vdW-DF-C09 run on monoclinic ordered Mo0.5W0.5S2 (C2/m), 2D slab, 1L (remark: doubtful: it includes the strain energy of another functional's geometry) finished: energy of formation = -1.05 eV/atom